Simulation summary

r2SCAN+DMFT at 600 K with a fixed double counting predicts that LaIr3B2 (space group P6/mmm) (double counting: fixed, kelvin: 600) has a magnetic-ion character at the poorer band edge in DMFT, set to 0 if gapless or if a wide band determines the gap of 0.00 %.
LDA gives Mg4BeSi10O25 (space group Cmme) a crystal density of 2.36 g/cm3 and a formation energy with respect to competing phases of 51 meV atom⁻¹.
Boltzmann equation in r2SCAN+rVV10 gives Cd2In6Sn2AsP9 (space group P1) a κ_L,max/κ_L,min at 300 K (r2SCAN, BTE) of 1.10, a lattice contribution to the thermal conductivity along the least conducting axis at 300 K, calculated by solving the BTE with the r²SCAN functional of 19.03 W m-1 K-1, an average relative linewidth ⟨Γ/ω⟩ at 300 K from the r2SCAN phonon Boltzmann equation of 0.52 % and a direction-averaged lattice thermal conductivity κ_L at 300 K from dispersion-corrected r2SCAN of 19.9 W m-1 K-1.
r²SCAN gives the (10-12) surface plane of MnFe6Ge2 (space group P-3m1) a specific surface energy of 1.91 J/m².
r²SCAN gives ReIr (space group P-3m1) (non-spin-polarized) a heat of formation of -0.15 eV/atom.
HSEsol gives Ag2Hg2GeO4 (space group I222) a theoretical energy gap of 1.08 eV.
r²SCAN predicts that the (010) surface plane of Cs3Lu2Ge3TaTeO16 (space group Cm) has a specific surface energy of 0.95 J/m².
r²SCAN predicts that Ca2AgN (space group P-1) has a net magnetic moment μ of 0.00 μB per atom.
HSE06 predicts that PdAu2Si2Se6 (space group Pbam) has a theoretical energy gap of 2.15 eV.
r²SCAN gives Zn3Al (space group R-3m) an atomic volume of 14.8 Å³/atom.
Boltzmann equation in the hybrid HSE06 gives KZnGa3P4 (space group P3m1) (remark: k-mesh untested) a ratio of κ_L along the most conductive direction to that along the least conductive at 300 K (Boltzmann transport, HSE06) of 6.80, a lattice contribution to the thermal conductivity at 300 K, minimized over direction (Boltzmann equation, HSE06 hybrid functional) of 1.43 W m-1 K-1 and an average lattice thermal conductivity at 300 K (HSE06) of 7 W m-1 K-1.
Boltzmann transport in two models of scattering (r2SCAN's bands fitted to HSE06's, with spin-orbit coupling) predicts that CsCuHfTe3 (space group P2_1/m) (temperature: 600, bands: hse06, doping: 19) has a two-signed Seebeck coefficient at 600 K of 0.0 μV K⁻¹.